Simulation summary

We ran r2SCAN on Ge₂Pt₂Sr₃ in Immm, no. 71 and found that its interband contribution to ε_2 at 0.5 eV is 52, its interband contribution to ε_2 at 0.75 eV is 37, its interband contribution to ε_2 at 1 eV is 28, its interband contribution to ε_2 at 1.25 eV is 26, its interband contribution to ε_2 at 1.5 eV is 16 and its interband contribution to ε_2 at 2 eV is 14.

When LaMnGa6 in P4/mmm is calculated with r2SCAN, the reflectance at a wavelength of 450 nm is 59 %, the reflectance at a wavelength of 550 nm is 58 %, the reflectance at a wavelength of 633 nm is 60 % and the reflectance at a wavelength of 650 nm is 60 %.

We ran r2SCAN+rVV10 on C₂₄H₁₈Cl₄N₂O₈ in P1̄, no. 2 and found that its average QTAIM charge of C is 0.40 e, its average QTAIM charge of H is 0.21 e, its average QTAIM charge of O is -1.20 e, its average QTAIM charge of N is -1.37 e and its average QTAIM charge of Cl is -0.24 e.

We ran r2SCAN on IrMo₅Ta₆ in Immm, no. 71 and found that its elastic tensor component C11 is 390 GPa, its elastic tensor component C12 is 157 GPa, its elastic tensor component C13 is 206 GPa, its elastic tensor component C22 is 443 GPa, its elastic tensor component C23 is 153 GPa and its elastic tensor component C33 is 397 GPa.

We ran r2SCAN+U on K2CeInCl8 in P2/m and found that its net magnetization is 0.08 Bohr magnetons per atom.

When F₄GeSr in P4/nmm, no. 129 is calculated with r2SCAN+rVV10, the Ge 4s electron count per atom (filled states) is 1.7, the occupied Ge 4s band centre relative to the VBM is -3.82 eV, the Ge 4p electron count per atom (filled states) is 1.0, the occupied Ge 4p band centre relative to the VBM is -3.50 eV, the F 2p electron count per atom (filled states) is 5.7 and the occupied F 2p band centre relative to the VBM is -3.56 eV.

When CsHgNbCl6 in P312 is calculated with r2SCAN+rVV10, the Cs 5p electron count per atom (filled states) is 6.0, the occupied Cs 5p band centre relative to the VBM is -7.65 eV, the Hg 5d electron count per atom (filled states) is 10, the occupied Hg 5d band centre relative to the VBM is -4.28 eV, the Nb 4d electron count per atom (filled states) is 3.5 and the Cl 3p electron count per atom (filled states) is 5.4.

When double perovskite CuIrLa₂O₆ in P1̄, no. 2 is calculated with r2SCAN, the average volume per atom is 12.6 Å³ per atom.